r2SCAN run on Cd4S2SeTe in I-42m (remark: without LO-TO splitting) finished: highest-frequency Γ mode without LO–TO splitting = 264 cm⁻¹
PBEsol run on Cu2STe in P-4m2 (remark: without LO-TO splitting) finished: highest-frequency Γ mode without LO–TO splitting = 343 cm⁻¹
rVV10 run on TlNbOBr4 in C2 (remark: without LO-TO splitting) finished: highest-frequency Γ mode without LO–TO splitting = 645 cm⁻¹
PET-MAD-S 1.6 (machine-learned potential) run on MoN2 in P-6m2 (remark: without LO-TO splitting) finished: highest-frequency Γ mode without LO–TO splitting = 1097 cm⁻¹
PBEsol run on CdHg2Zn3Te6 in P3m1 (remark: without LO-TO splitting) finished: highest-frequency Γ mode without LO–TO splitting = 188 cm⁻¹
r2SCAN run on Hg2Zn5STe6 in R3m (remark: without LO-TO splitting) finished: highest-frequency Γ mode without LO–TO splitting = 308 cm⁻¹
r2SCAN run on Ag3SeO4F in P-43m (remark: without LO-TO splitting) finished: highest-frequency Γ mode without LO–TO splitting = 813 cm⁻¹
Stillinger-Weber (force field) run on Zn6SeSTe4 in I222, -2.4% isotropic strain within the (010) plane (remark: doubtful: it relaxed to a cell whose proportions differ from the given one's by over 8%; without LO-TO splitting) finished: highest-frequency Γ mode without LO–TO splitting = 396 cm⁻¹